Simulation summary

## ordered InTe0.5Se0.5 in P-6m2
derived from AMSET without the carriers' screening of phonons (r²SCAN's bands fitted to HSE06's, with spin-orbit coupling), and from the phonons' Boltzmann equation (r²SCAN+rVV10) results
peak figure of merit with electrons at 600 K for the lattice scaled from 300 K: 0.114

## PtRhTe3 in R-3m
r²SCAN+D4 results
volume: 23.6 Å³ per atom

## TbWC2 in Pnma
DFT-r2SCAN results
ratio of the second-greatest to the greatest of the three principal plasma energies: 0.88
share of sunlight that a flat surface absorbs: 50 %
transmittance of daylight through a film 200 nm thick: 0.00 %
plasmonic quality −ε1/ε2 at 555 nm: 0.00
reflectance at 555 nm: 46 %
contrast of the reflectance between polarisations at 555 nm: 5 points

## (112)-oriented AgCuZnGeTe4 surface in I-4
r²SCAN+rVV10 results
surface energy: 0.48 J/m²

## (311)-oriented Ti2Pt surface in Fd-3m
DFT-r2SCAN results
surface energy: 2.27 J/m²

## Mg3FeO4 in C2/m, double counting: following, kelvin: 600
PBEsol+DMFT at 600 K, paramagnetic results
paramagnet's gap by DMFT: 3.6 eV
paramagnet's largest lasting local moment along one axis by DMFT: 3.86 μB
largest instantaneous local moment along one axis by DMFT: 3.88 μB

## Zr3N4 in Pnma
DFT-HSE06 results
computed least direct gap: 2.02 eV
density: 6.38 g/cm³
energy above competing phases: -17 meV/atom
experiment: Zr3N4 (cubic (c-Zr3N4), I-43d): band gap 1.6 eV, density 7.15 g/cm³

## Cd2ZnS3 in Imm2
r²SCAN+rVV10 results
lattice thermal conductivity along a at 300 K by the Boltzmann equation in r2SCAN: 10.31 W/(m K)
lattice thermal conductivity along b at 300 K by the Boltzmann equation in r2SCAN: 8.49 W/(m K)
lattice thermal conductivity along c at 300 K by the Boltzmann equation in r2SCAN: 9.02 W/(m K)
free path beyond which half of the heat is carried at 300 K by the Boltzmann equation in r2SCAN: 130.8 nm
mean lattice thermal conductivity with one isotope of each element at 300 K by the Boltzmann equation in r2SCAN: 9.67 W/(m K)
share of the heat-carrying phonons' scattering that is by four-phonon collisions at 300 K by the Boltzmann equation in r2SCAN: 26.9 %